HSE06 on r2SCAN geometries predicts that an In atom (neighbours O at 2.02, 2.12 and 2.14 Å; H at 1.75 Å; nearest metal Zn at 2.97 Å; 1.75 Å from the defect) at an O vacancy holding one H (charge +1; as H on metal; the missing O was bonded to 2 In and 1 Zn; nearest metals In at 2.1 Å, Zn at 2.5 Å, In at 2.6 Å, Zn at 2.9 Å and Zn at 3.7 Å) in low-density a-InGaZnO4 (ρ = 4.75 g/cm³) (remark: such values missed their lab check, which had only other elements; a learned potential made the glass) has a ¹¹⁵In NMR quadrupolar coupling parameter C_Q of -423 MHz and an EFG asymmetry parameter η of 0.36.